Calculated properties

Crystal & Space group & Theory & Remark & Formation energy referenced to the R-3m phases of Y$_2$Pt$_6$Si and Y$_2$Pd$_6$Si [meV/atom] \\
\hline
Y$_2$Pd$_2$Pt$_4$Si & C2/m & GGA-PBEsol & doubtful: the cell and its end members may not have kept one structure & -12.80 \\